Q: What does DFT (LDA) give for MoSTe in P-3m1?
A: The volume is 20.2 Å³/atom.

Q: What does DFT (r2SCAN) give for NbMoN2 in P-6m2?
A: The volume is 10.5 Å³/atom.

Q: What does DFT (r2SCAN) give for Hf2ZrW2N5 in Imm2?
A: The volume is 11.1 Å³/atom.

Q: What does SevenNet-0+D3(BJ) (machine-learned potential) give for Bi4Sb4S6Te5Se in Pm?
A: The volume is 27.5 Å³/atom.